DFT-PBEsol gives a (001) slab of tetragonal Hf2Ag (I4/mmm) a surface energy of 1.6 J/m^2.

DFT-r2SCAN predicts that the (201) surface of Zn16Si16Sb31N (C2) (remark: may be polar) has a surface energy of 0.6 J/m^2.

DFT-r2SCAN predicts that a (001) slab of tetragonal TlBaAg2Te4 (I4mm) has a surface energy of 0.2 J/m^2.

DFT-r2SCAN predicts that a (100) slab of monoclinic SrAlSiN3 (Cc) (remark: may be polar) has a surface energy of 1.9 J/m^2.

DFT-r2SCAN predicts that the (121) surface of Sm2Ta3O8S2 (Pnnm) (remark: perhaps lowered by a distortion) has a surface energy of 1.1 J/m^2.

DFT-r2SCAN gives the (111) surface of Ba4CaPdSi8B4O28 (Fmm2) (remark: perhaps lowered by a distortion) a surface energy of 1.2 J/m^2.

DFT-r2SCAN gives a (010) slab of monoclinic Cu2SnSe2S (Cc) a surface energy of 0.4 J/m^2.

DFT-PBEsol gives a (110) slab of cubic Ta3Cr3N (Fd-3m) (ISPIN = 1) a surface energy of 3.3 J/m^2.

DFT-r2SCAN predicts that a (110) slab of tetragonal Ga2SiTe (I-42d) has a surface energy of 0.7 J/m^2.

RPBE gives a (20-1) slab of monoclinic Ni5B2 (C2/c) (ISPIN = 1) a surface energy of 2.1 J/m^2.

DFT-r2SCAN predicts that a (010) slab of monoclinic NdTaO4 (C2/c) has a surface energy of 0.8 J/m^2.

r²SCAN+rVV10 gives a (113) slab of monoclinic Cu8Zn3 (C2/m) a surface energy of 1.7 J/m^2.

DFT-r2SCAN predicts that a (201) slab of cubic LaPtSi (P2_13) has a surface energy of 1.2 J/m^2.

DFT-r2SCAN predicts that a (021) slab of monoclinic LaVO4 has a surface energy of 0.7 J/m^2.

DFT-r2SCAN gives a (001) slab of stannite Cu2ZnGeS4 (I-42m) (remark: may be polar) a surface energy of 1.3 J/m^2.

r²SCAN+rVV10 predicts that a (112) slab of orthorhombic Cu2GeTe3 (Imm2) has a surface energy of 0.5 J/m^2.

r²SCAN+rVV10 gives a (213) slab of tetragonal AgCuZnGeSe4 (I-4) (remark: may be polar) a surface energy of 0.6 J/m^2.

DFT-r2SCAN predicts that a (332) slab of cubic ordered In1.5Ga0.5O3 (Ia-3) has a surface energy of 1.1 J/m^2.

DFT-r2SCAN predicts that a (010) slab of orthorhombic Zr2NbC3 (Pnma) has a surface energy of 1.6 J/m^2.

r²SCAN+rVV10 predicts that a (101) slab of tetragonal Cu2BeSnTe4 (I-4) has a surface energy of 0.6 J/m^2.

r²SCAN+rVV10 gives a (110) slab of tetragonal Th2In (I4/mcm) a surface energy of 1.5 J/m^2.

DFT-r2SCAN predicts that the (10-12) surface of CeAuGe (P63mc) has a surface energy of 1.1 J/m^2.

DFT-r2SCAN gives a (102) slab of orthorhombic La6CoPb2 (Amm2) a surface energy of 0.7 J/m^2.

r²SCAN+rVV10 gives a (121) slab of tetragonal BeZnSi2As4 (I-4) a surface energy of 1.1 J/m^2.